Calculated properties

- (001)-oriented TiO2/ZrO2 superlattice in the rutile structure, alternating 2 and 1 cation layers, zero stress, space group C2/c, ideal rutile axes with a ≤ b: PBEsol on r²SCAN+rVV10 geometries (remark: not checked against measurements; the rutile cell can't hold a distortion that may lower it; its symmetry isn't settled) mean Born effective charge of Ti along a 6.10 e, mean Born effective charge of Ti along b 6.10 e, mean Born effective charge of Ti along c 7.18 e, mean Born effective charge of Zr along a 5.88 e, mean Born effective charge of Zr along b 5.88 e, mean Born effective charge of Zr along c 7.03 e
- SrTiO3–BaTiO3 perovskite superlattice with (111) orientation, alternating 1 and 3 cation layers, zero stress, space group R3m, pseudocubic axes with a ≤ b ≤ c: PBEsol on r²SCAN+rVV10 geometries (remark: not checked against measurements) mean Born effective charge of Ti along a 6.44 e, mean Born effective charge of Ti along b 6.44 e, mean Born effective charge of Ti along c 6.45 e, mean Born effective charge of O along a -3.06 e, mean Born effective charge of O along b -3.06 e, mean Born effective charge of O along c -3.06 e
- rutile-phase TiO2 containing 2 Y in place of Ti and 1 vacant O site per 8 formula units, (101) epilayer commensurately strained on IrO2, most stable atomic arrangement identified, sp. gr. P1, crystallographic axes of ideal rutile: PBEsol on r²SCAN+rVV10 geometries (remark: not checked against measurements; the rutile cell is partly reconstructed) mean Born effective charge of Ti along a 5.24 e, mean Born effective charge of Ti along b 5.17 e, mean Born effective charge of Ti along c 5.86 e, mean Born effective charge of Y along a 4.06 e, mean Born effective charge of Y along b 4.09 e, mean Born effective charge of Y along c 4.12 e
- (001)-oriented TiO2/GeO2 superlattice in the rutile structure, alternating 7 and 1 cation layers, zero stress, space group C2/m, ideal rutile axes with a ≤ b: PBEsol on r²SCAN+rVV10 geometries (remark: not checked against measurements) mean Born effective charge of Ti along a 6.11 e, mean Born effective charge of Ti along b 6.11 e, mean Born effective charge of Ti along c 7.33 e, mean Born effective charge of Ge along a 4.79 e, mean Born effective charge of Ge along b 4.79 e, mean Born effective charge of Ge along c 5.67 e
- anatase TiO2 with 2 Lu for Ti and 1 O vacancy in 12 formula units, lowest arrangement found, stress-free, space group P1, the ideal anatase cell's axes a ≤ b: PBEsol on r²SCAN+rVV10 geometries (remark: not checked against measurements) mean Born effective charge of Ti along a 6.07 e, mean Born effective charge of Ti along b 5.29 e, mean Born effective charge of Ti along c 5.30 e, mean Born effective charge of Lu along a 4.15 e, mean Born effective charge of Lu along b 4.06 e, mean Born effective charge of Lu along c 4.14 e
- rutile TiO2 with 1 Bi for Ti and 1 interstitial H in 8 formula units, lowest arrangement found, stress-free, space group P1, the ideal rutile cell's axes a ≤ b: PBEsol on r²SCAN+rVV10 geometries (remark: not checked against measurements) mean Born effective charge of Ti along a 5.54 e, mean Born effective charge of Ti along b 5.70 e, mean Born effective charge of Ti along c 6.72 e, mean Born effective charge of Bi along a 4.86 e, mean Born effective charge of Bi along b 5.05 e, mean Born effective charge of Bi along c 6.06 e
- Sr2TiO4 in the Ruddlesden-Popper structure with 2 substitutional Ca on the Sr sublattice per 4-formula-unit cell, lowest arrangement found, stress-free, space group Cm, the ideal Ruddlesden-Popper cell's axes a ≤ b: PBEsol on r²SCAN+rVV10 geometries (remark: not checked against measurements; its symmetry isn't settled) mean Born effective charge of Ti along a 6.98 e, mean Born effective charge of Ti along b 7.00 e, mean Born effective charge of Ti along c 5.18 e, mean Born effective charge of O along a -2.92 e, mean Born effective charge of O along b -2.93 e, mean Born effective charge of O along c -2.65 e
- TiO2 (anatase, 8 f.u.) with Ti partially replaced by 2 Sc and 1 Mo, energetically most favorable arrangement found, no external stress, Cm space group, axes of the anatase parent cell with a ≤ b: PBEsol on r²SCAN+rVV10 geometries (remark: not checked against measurements) mean Born effective charge of Ti along a 6.49 e, mean Born effective charge of Ti along b 6.14 e, mean Born effective charge of Ti along c 5.37 e, mean Born effective charge of Sc along a 4.76 e, mean Born effective charge of Sc along b 4.96 e, mean Born effective charge of Sc along c 4.32 e
- Te-doped rutile TiO2 (4 Te replacing Ti in 8 formula units), stress-free P1 structure, single quasirandom configuration, undistorted rutile axes chosen so that a ≤ b: PBEsol on r²SCAN+rVV10 geometries (remark: not checked against measurements; functionals give different forms of the rutile cell) mean Born effective charge of Ti along a 5.39 e, mean Born effective charge of Ti along b 5.16 e, mean Born effective charge of Ti along c 6.00 e, mean Born effective charge of Te along a 5.37 e, mean Born effective charge of Te along b 5.52 e, mean Born effective charge of Te along c 5.91 e
- anatase TiO2 with 1 Mg for Ti and 2 interstitial H in 16 formula units, lowest arrangement found, stress-free, space group P1, the ideal anatase cell's axes a ≤ b: PBEsol on r²SCAN+rVV10 geometries (remark: not checked against measurements) mean Born effective charge of Ti along a 6.35 e, mean Born effective charge of Ti along b 6.35 e, mean Born effective charge of Ti along c 5.44 e, mean Born effective charge of Mg along a 2.27 e, mean Born effective charge of Mg along b 2.29 e, mean Born effective charge of Mg along c 2.50 e
- perovskite SrTiO3 with 4 Ca for Sr in 8 formula units, one quasi-random cell, (110) film at +2% biaxial strain, space group P1, pseudocubic axes a ≤ b: PBEsol on r²SCAN+rVV10 geometries (remark: not checked against measurements; for one orientation of the dopants) mean Born effective charge of Ti along a 6.68 e, mean Born effective charge of Ti along b 5.75 e, mean Born effective charge of Ti along c 6.29 e, mean Born effective charge of O along a -3.06 e, mean Born effective charge of O along b -2.77 e, mean Born effective charge of O along c -2.95 e
- anatase-phase TiO2 in which tin replaces 1 of the titanium atoms in 8 formula units, (101) film at +2% biaxial strain, space group Cm, the ideal anatase cell's axes: PBEsol on r²SCAN+rVV10 geometries (remark: not checked against measurements) mean Born effective charge of Ti along a 6.49 e, mean Born effective charge of Ti along b 6.10 e, mean Born effective charge of Ti along c 5.49 e, mean Born effective charge of Sn along a 4.74 e, mean Born effective charge of Sn along b 4.74 e, mean Born effective charge of Sn along c 4.80 e